Simulation summary

At the PBEsol on HSE06 geometries level, a titanium–lanthanum defect pair (TiZr–LaZr) in monoclinic ZrO2 (charge 0, spin 1/2, about C1 symmetry, nucleus: Zr with 7 O at 2.02 to 2.36 Å, 2.18 Å from the atom with the most spin) (remark: a lower, rearranged state exists; the isotropic part lacks core polarization) shows a b(⁹¹Zr) (axial hf coupling, A∥ = a + 2b) of -0.49 MHz.
At the HSE06 level, a titanium–lanthanum defect pair (TiHf–LaZr) in HfZrO4 [Pc, monoclinic] (polar orthorhombic phase, Hf and Zr in alternate (001) planes, charge -2, spin 1/2, about C1 symmetry, nucleus: Zr with 7 O at 2.05 to 2.26 Å, 3.47 Å from the atom with the most spin) (remark: hardly checked against measurements for such a metal; the isotropic part lacks core polarization) shows a b(⁹¹Zr) (axial hf coupling, A∥ = a + 2b) of -0.24 MHz.
According to HSE06, La on Zr's site next to a vacancy of O in ZrSiO4 [I41/amd] (charge -2, spin 1/2, about Cs symmetry, nucleus: Zr with 7 O at 2.13 to 2.32 Å, with the most spin) (remark: hardly checked against measurements for such a metal; the orbital term is left out, and may be large; the isotropic part lacks core polarization) has a b(⁹¹Zr) (axial hf coupling, A∥ = a + 2b) of -19.2 MHz.